Calculated properties

Crystal & Space group & System & Functional & Remark & Result & experimental value \\
\hline
rhombohedral Bi$_{3}$SbTe$_{6}$ & #166 & Ag interstitial defect (Ag$_{\mathrm{i}}$), alloy with ordered site occupancies & HSE06 + a hydrogenic model with r2SCAN's band mass & a lower state may be missing; spin-orbit coupling matters here, and is left out; less sure for a partly filled d or f shell; this method missed its lab check & donor level (1+/0) above E$_{v}$ 0.72 eV; donor level (1+/0) below E$_{c}$ 0.00 eV & - \\
elemental silicon (Si) & - & substitutional Cd (Cd$_{\mathrm{Si}}$), total magnetic moment 2 μB for q = 0 and 1 μB for q = -1 & DFT-r2SCAN & the spin is unsure; this method missed its lab check & acceptor level (0/1-) above E$_{v}$ 0.34 eV; acceptor level (0/1-) below E$_{c}$ 0.43 eV & Si (Fd-3m): defect level above the valence band 0.55 eV (for Cd, acceptor), defect level below the conduction band 0.45 eV (for Cd, acceptor) \\
2H-molybdenum(IV) selenide & #194 & Cr interstitial defect (Cr$_{\mathrm{i}}$) & DFT-HSE06 & a lower state may be missing; a less sure level; may be too deep; less sure for a partly filled d or f shell; this method missed its lab check & donor level (1+/0) above E$_{v}$ 1.16 eV; donor level (1+/0) below E$_{c}$ 0.25 eV & - \\
ordered Hf$_{0.5}$Zr$_{0.5}$O$_{2}$ & #7 & Ta substituting for Hf (Ta$_{\mathrm{Hf}}$), total magnetic moment 2 μB for q = -1 and 1 μB for q = -2 & DD-r2SCAN & one charge is never the lowest (negative U) & double acceptor level (1-/2-) above E$_{v}$ 5.75 eV; double acceptor level (1-/2-) below E$_{c}$ 0.58 eV & - \\
c-boron nitride & - & Nb substituting for B (Nb$_{\mathrm{B}}$) & r2SCAN with HSE06 band edges & less sure for a partly filled d or f shell; the host's gap may be too narrow & donor level (1+/0) above E$_{v}$ 3.53 eV; donor level (1+/0) below E$_{c}$ 2.26 eV & - \\
magnesia (MgO) & - & Rh substituting for Mg (Rh$_{\mathrm{Mg}}$), total magnetic moment 1 μB for q = 0 and 2 μB for q = -1 & DFT-r2SCAN & this method missed its lab check & acceptor level (0/1-) above E$_{v}$ 3.68 eV; acceptor level (0/1-) below E$_{c}$ 2.01 eV & - \\
interstitial O in amorphous In-Ga-Zn oxide (In:Ga:Zn = 2:1:2) & - & at a site where it rests at charge 0 as a peroxide ion, with O bonded to Zn at 2.10 Å, In at 2.20 Å, In at 2.23 Å, and O bonded to In at 2.30 Å, In at 2.41 Å, In at 2.44 Å & DFT-r2SCAN & a learned potential made the glass; not checked against measurements, and a related check on crystals missed; one site in one model & transition level (0/2-) above E$_{v}$ 0.55 eV & - \\
A-type lanthanum(III) oxide & - & Fe substituting for La (Fe$_{\mathrm{La}}$) & DD-RSH-CAM & less sure for a partly filled d or f shell; r2SCAN misplaces the host's 4f levels; the host's gap may be too wide; this method missed its lab check & triple donor level (3+/2+) above E$_{v}$ 1.54 eV; triple donor level (3+/2+) below E$_{c}$ 4.69 eV; transition level (2+/0) above E$_{v}$ 1.70 eV; transition level (2+/0) below E$_{c}$ 4.53 eV; acceptor level (0/1-) above E$_{v}$ 4.16 eV; acceptor level (0/1-) below E$_{c}$ 2.07 eV & - \\
B-niobia & - & Re substituting for Nb (Re$_{\mathrm{Nb}}$) & r2SCAN with HSE06 band edges & spin-orbit coupling matters here, and is left out; less sure for a partly filled d or f shell; the host's gap is unsure & double donor level (2+/1+) above E$_{v}$ 2.65 eV; double donor level (2+/1+) below E$_{c}$ 1.41 eV & - \\
excess W atom in non-crystalline GeS$_{2}$ & - & energetically preferred site of each cell, arithmetic mean over cells & PBEsol on r2SCAN geometries & not checked against measurements; a learned potential made the glass; charge or spin leaves the guest in some cells; the guest binds to a flaw of the glass in some cells; an electronic state is unsure & double donor level (2+/1+) above E$_{v}$ 0.03 eV & - \\
monoclinic ordered In$_{0.125}$Al$_{0.875}$N & #8 & Pt interstitial defect (Pt$_{\mathrm{i}}$), alloy with ordered site occupancies & G0W0@r2SCAN + r2SCAN relaxation energies & a lower state may be missing; spin-orbit coupling matters here, and is left out; less sure for a partly filled d or f shell; the host's gap may be too narrow; not converged with the cell's size; not checked against measurements & donor level (1+/0) above E$_{v}$ 1.49 eV & - \\
excess La atom in non-crystalline Si$_{4}$O$_{5}$N$_{2}$ & - & energetically preferred site of each cell, arithmetic mean over cells & PBEsol on r2SCAN geometries & not checked against measurements; a learned potential made the glass & transition level (3+/1+) above E$_{v}$ 0.74 eV; donor level (1+/0) above E$_{v}$ 3.30 eV & - \\
gallium(III) arsenide (GaAs) & - & Se substituting for As adjacent to a vacancy on the Ga sublattice (Se$_{\mathrm{As}}$–V$_{\mathrm{Ga}}$), lowest-energy structure taken separately for each charge & DFT-r2SCAN & the spin is unsure & acceptor level (0/1-) above E$_{v}$ 0.14 eV; pressure derivative of the (0/-1) level position above the valence-band maximum -9 meV/GPa; pressure coefficient of E$_{C}$ − ε(0/-1) 119 meV/GPa & - \\
cubic diamond (carbon) & - & Mg-vacancy complex (Mg$_{\mathrm{C}}$–V$_{\mathrm{C}}$), total magnetic moment 3 μB for q = -1 and 2 μB for q = -2 & DD-r2SCAN & the spin is unsure & double acceptor level (1-/2-) above E$_{v}$ 3.26 eV; double acceptor level (1-/2-) below E$_{c}$ 2.33 eV & - \\
aluminium nitride (AlN) & - & Ta substituting for Al (Ta$_{\mathrm{Al}}$), total magnetic moment 0 μB for q = +2 and 1 μB for q = +1 & HISS & this method missed its lab check & double donor level (2+/1+) above E$_{v}$ 3.74 eV; double donor level (2+/1+) below E$_{c}$ 2.88 eV & - \\
beta-trisilicon tetranitride & #176 & Hf substituting for Si adjacent to an O interstitial defect (Hf$_{\mathrm{Si}}$–O$_{\mathrm{i}}$), lowest-energy structure taken separately for each charge & DFT-HSE06 & not checked against measurements & transition level (0/2-) above E$_{v}$ 2.32 eV; pressure derivative of the (0/-2) level position above the valence-band maximum 2 meV/GPa; pressure coefficient of E$_{C}$ − ε(0/-2) 12 meV/GPa & - \\
4H-carborundum & - & N substituting for C adjacent to O substituting for C (N$_{\mathrm{C}}$–O$_{\mathrm{C}}$), one C(h) and one C(k) site, total magnetic moment 1 μB in charge state 0 and 0 μB in charge state -1, metastable configuration for charge -1 & DD-r2SCAN & one charge is never the lowest (negative U) & acceptor level (0/1-) above E$_{v}$ 3.28 eV; acceptor level (0/1-) below E$_{c}$ 0.22 eV & - \\
isolated Si adatom on an unsupported WSi$_{2}$N$_{4}$ monolayer & - & - & DFT-HSE06 & such values missed their lab check & donor level (1+/0) above E$_{v}$ 0.44 eV; donor level (1+/0) below E$_{c}$ 2.19 eV; ε(+1/0) − E$_{vac}$ -5.04 eV; acceptor level (0/1-) above E$_{v}$ 2.17 eV; acceptor level (0/1-) below E$_{c}$ 0.46 eV; ε(0/-1) − E$_{vac}$ -3.31 eV & - \\
monoclinic zirconium oxide & - & Au substituting for Zr (Au$_{\mathrm{Zr}}$), total magnetic moment 0 μB for q = +1 and 1 μB for q = 0 & DFT-HSE06 & one charge is never the lowest (negative U) & donor level (1+/0) above E$_{v}$ 1.71 eV; donor level (1+/0) below E$_{c}$ 3.58 eV & - \\
zinc telluride (ZnTe) & - & Fe interstitial defect (Fe$_{\mathrm{i}}$) & DFT-HSE06 & a lower state may be missing; spin-orbit coupling matters here, and is left out; less sure for a partly filled d or f shell; a charge may not be stable; this method missed its lab check & double donor level (2+/1+) above E$_{v}$ 0.29 eV; double donor level (2+/1+) below E$_{c}$ 2.04 eV & - \\
Al2SbAs & P-4m2 & interstitial Cu, an ordered alloy & HSE06 + a hydrogenic model with r2SCAN's band mass & a lower state may be missing; spin-orbit coupling matters here, and is left out; less sure for a partly filled d or f shell; this method missed its lab check & donor level (1+/0) above E$_{v}$ 1.32 eV; donor level (1+/0) below E$_{c}$ 0.02 eV & - \\
triclinic ordered GeSe$_{0.25}$S$_{0.75}$ & #2 & Ta substituting for Ge (Ta$_{\mathrm{Ge}}$), ordered-alloy cell, site 2i, S coordination number 3, mean interatomic distance to these S atoms 2.44 Å & DD-RSH-CAM & spin-orbit coupling matters here, and is left out; less sure for a partly filled d or f shell & double donor level (2+/1+) above E$_{v}$ 0.35 eV; double donor level (2+/1+) below E$_{c}$ 1.22 eV; donor level (1+/0) above E$_{v}$ 0.70 eV; donor level (1+/0) below E$_{c}$ 0.87 eV; acceptor level (0/1-) above E$_{v}$ 1.16 eV; acceptor level (0/1-) below E$_{c}$ 0.41 eV & - \\
cubic ordered Ga$_{0.25}$Al$_{0.75}$P & #215 & Ta substituting for Ga (Ta$_{\mathrm{Ga}}$), alloy with ordered site occupancies & DD-RSH-CAM & spin-orbit coupling matters here, and is left out; less sure for a partly filled d or f shell & double donor level (2+/1+) above E$_{v}$ 0.66 eV; double donor level (2+/1+) below E$_{c}$ 1.80 eV; donor level (1+/0) above E$_{v}$ 1.29 eV; donor level (1+/0) below E$_{c}$ 1.17 eV & - \\
3R-molybdenum(IV) sulfide & #160 & Gd substituting for Mo (Gd$_{\mathrm{Mo}}$) & DD-RSH-CAM + a hydrogenic model with r2SCAN's band mass & the carriers may be the host's own; this method missed its lab check; 4f levels left out & acceptor level (0/1-) above E$_{v}$ 0.08 eV; acceptor level (0/1-) below E$_{c}$ 1.24 eV & - \\
1T-HfS2 & P-3m1 & interstitial Ti & DFT-HSE06 & a lower state may be missing; not converged with the cell's size; a less sure level; less sure for a partly filled d or f shell; the guest may have taken a host atom's site; this method missed its lab check & transition level (4+/3+) above E$_{v}$ 0.34 eV; transition level (4+/3+) below E$_{c}$ 1.52 eV & - \\
HfO2 & P42/nmc & Rh on Hf's site & r2SCAN with HSE06 band edges & less sure for a partly filled d or f shell; a charge may not be stable; the host's gap may be too narrow & donor level (1+/0) above E$_{v}$ 1.61 eV; donor level (1+/0) below E$_{c}$ 4.75 eV; double acceptor level (1-/2-) above E$_{v}$ 3.35 eV; double acceptor level (1-/2-) below E$_{c}$ 3.02 eV; triple acceptor level (2-/3-) above E$_{v}$ 3.58 eV; triple acceptor level (2-/3-) below E$_{c}$ 2.79 eV & - \\
Pb on W's site in free-standing monolayer 2H-WSe2 & - & - & r2SCAN+rVV10 & such values missed their lab check & donor level (1+/0) above E$_{v}$ 0.06 eV; donor level (1+/0) below E$_{c}$ 1.65 eV; ε(+1/0) − E$_{vac}$ -5.29 eV; acceptor level (0/1-) above E$_{v}$ 0.92 eV; acceptor level (0/1-) below E$_{c}$ 0.78 eV; ε(0/-1) − E$_{vac}$ -4.42 eV & - \\
α-quartz silicon dioxide & - & Ge substituting for Si adjacent to a Na interstitial defect (Ge$_{\mathrm{Si}}$–Na$_{\mathrm{i}}$), overall spin moment 0 μB when the defect charge is +1, 1 μB when it is 0, metastable arrangement when it is +1 & HISS & one charge is never the lowest (negative U); this method missed its lab check & donor level (1+/0) above E$_{v}$ 6.64 eV; donor level (1+/0) below E$_{c}$ 2.33 eV & - \\
anatase TiO2 & I41/amd & N on O's site, net spin 1 μB at charge +2 and 0 μB at charge +1, in a metastable form at charge +1 & DFT-HSE06 & one charge is never the lowest (negative U); it has rearranged away from the named sites & double donor level (2+/1+) above E$_{v}$ 2.86 eV; double donor level (2+/1+) below E$_{c}$ 0.81 eV & - \\
interstitial Pt in OSG (SiCOH) (a quarter of bridging linkages CH$_{2}$) & - & energetically preferred site of each cell, arithmetic mean over cells & HSE06 on r2SCAN geometries & not checked against measurements; the glass is a bond-switching model & double donor level (2+/1+) above E$_{v}$ 0.90 eV; donor level (1+/0) above E$_{v}$ 1.32 eV; acceptor level (0/1-) above E$_{v}$ 5.19 eV & - \\
rutile germanium oxide & - & Co substituting for Ge (Co$_{\mathrm{Ge}}$), overall spin moment 2 μB when the defect charge is -1, 3 μB when it is -2, metastable arrangement when it is -1 & HISS & a lower electronic state was found; this method missed its lab check & double acceptor level (1-/2-) above E$_{v}$ 3.08 eV; double acceptor level (1-/2-) below E$_{c}$ 1.96 eV & - \\
cubic ordered In$_{0.25}$Al$_{0.75}$As & #215 & B interstitial defect (B$_{\mathrm{i}}$), alloy with ordered site occupancies & DFT-HSE06 & a lower state may be missing; this method missed its lab check & transition level (1+/1-) above E$_{v}$ 1.44 eV; transition level (1+/1-) below E$_{c}$ 0.72 eV & - \\